r²SCAN on HSE06 geometries run on corundum (alumina), interstitial Cu atom complexed with Mg incorporated on the Al sublattice (Cuᵢ–Mg(Al)), charge -1, spin 1/2, about C3 symmetry, nucleus: O with 4 Al at 1.81 to 2.00 Å, 4.38 Å from the atom with the most spin, mean of 3 alike (remark: this charge is never the stable one; the sign means little, as η is near 1) finished: CQ(¹⁷O) = -2.14 MHz
DFT-r2SCAN run on non-crystalline In-Zn oxide of metal composition In:Zn = 2:1, Zn atom (bonded to 4 O; to 5 O without the defect; 2.64 Å from the defect) at interstitial H (charge -1; as H on metal; nearest metals In at 1.8 Å, In at 1.9 Å, Zn at 2.6 Å, In at 3.2 Å and Zn at 3.5 Å) (remark: not checked against measurements; a learned potential made the glass; usually not the lowest form at this charge; without the cell's charged background, about 0.2 eV higher per unit of positive charge; with the core hole its sign may differ) finished: initial-state ΔBE(Zn 1s) vs. the Zn mean in the defect-free film = 0.55 eV, initial-state chemical shift of the Zn 1s XPS binding energy from the same atom's defect-free value = 0.39 eV
optB88-vdW//rev-vdW-DF2 run on loss of one H atom from adsorbed CH₃CH₂OH to the Ir(111) surface, leaving CH₃CH₂O* and H*, at a CO precoverage of 7.8 per nm², 1.03 nm² cell (remark: the same calculation in rev-vdW-DF2 missed its lab check on clean surfaces' barriers; the layer rearranges into a higher form than its reference, and a lower one may exist; any barrier to entering the layer is left out) finished: saddle-point energy with respect to the gaseous reactant = 0.17 eV
DFT-HSE06 run on A-lanthanum oxide, Zr incorporated on the La sublattice complexed with Hf incorporated on the La sublattice (Zr(La)–Hf(La)), charge +1, spin 1/2, about Cs symmetry, nucleus: La with 7 O at 2.38 to 2.89 Å, 3.49 Å from the atom with the most spin, mean of 2 alike (remark: this charge is never the stable one; the isotropic part lacks core polarization) finished: eigenvalue of the ¹³⁹La hyperfine interaction tensor with the smallest absolute value = 14.4 MHz, intermediate-magnitude principal value of the ¹³⁹La hyperfine tensor = 15.5 MHz, lanthanum-139 principal hyperfine constant Azz (largest in magnitude) = 32.4 MHz
DD-RSH-CAM run on ordered Hf₀.₅Zr₀.₅O₂ [Cmmm, #65], Pd incorporated on the Zr sublattice (Pd(Zr)) (remark: a further charge may be stable) finished: most positive stable charge state = 0.00 e, lowest stable net charge = -4 e
rev-vdW-DF2 run on Ge(110) slab with H atoms on the remaining surface sites, band of the rock of BH2 bonded to two Ge (mixed with the twist of BH2 bonded to two Ge; one mode per cell) at the reacting site after the step B2H6(g) → BH3* + BH3(g) (at two bonded surface atoms (bare Ge and bare Ge)), 1.4 nm² cell (remark: the product may have lower forms) finished: harmonic vibrational frequency = 590 1/cm
PBEsol on r²SCAN geometries run on initially bare β-Si3N4(10-10), then modified (2 N replaced by 3 O: 3.0 per nm²), recoil ejection of Si from the surface, kick along the outward normal to the Si atom, which has 2 Si-N and 2 Si-O bonds to the surface and lies 0.88 Å below the highest atom, 1.32 nm² cell at 0 K (remark: not checked against measurements) finished: unrelaxed removal energy of neutral Si (all atoms fixed) = 17.46 eV
harmonic transition-state theory on r²SCAN+rVV10//rev-vdW-DF2 run on MoI₄* dissociation to MoI₃* + I* on the (110) face of Si-terminated Mo₃Si carrying 3.7 N(CH₃)₂ per nm², 1.35 nm² cell (remark: the same calculation in rev-vdW-DF2 missed its lab check on clean surfaces' barriers; the layer rearranges into a higher form than its reference, and a lower one may exist; the barrier may be too high, as the path starts above the reactants' lowest state; the search may have missed a lower arrangement of the layer; may be too fast, as any rise to the separated fragments isn't counted) finished: log10 of the rate constant of the forward reaction in s⁻¹ at 200 °C = -0.5, log10 of the rate constant of the forward reaction in s⁻¹ at 300 °C = 1.8, log10 of the rate constant of the forward reaction in s⁻¹ at 400 °C = 3.4
DFT-HSE06 run on ordered Mg₀.₅Zn₀.₅O [Pmc2₁, #26], Ir incorporated on the Mg sublattice (Ir(Mg)), an ordered alloy finished: emission FWHM at 300 K for electron capture in charge state +2 = 0.76 eV
ωB97X-D3(BJ) run on the transition state of the gas-phase oxidative addition Pt(acac)2 + CH4 → PtH(acac)2(CH3), singlet path, step 2 of 2; acac: acetylacetonate finished: modulus of the imaginary frequency ω‡ = 717 1/cm, sum of Hirshfeld atomic charges Σq over the fragment from reactant 1 = -0.06 e
rev-vdW-DF2 with HSE06 band edges run on rock-salt lead selenide [Fm3̄m, #225], interstitial Si atom (Siᵢ), with the pure elements as reservoirs (remark: a lower state may be missing; not checked against measurements) finished: E_form (EF at midgap) = 1.98 eV, thermodynamically stable charge state at EF = E_VBM + Eg/2 = 4 e
HSE06 on r²SCAN+rVV10 geometries run on wz-Al₀.₇₅Sc₀.₂₅N:Mg,Si with 8.33% Mg and 8.33% Si as percentages of all cation sites, stress-free, one quasi-random Al28Sc12Si4Mg4N48 cell, uniform polarization reversal through the layered hexagonal structure finished: calculated bandgap energy (at the transition state) = 3.11 eV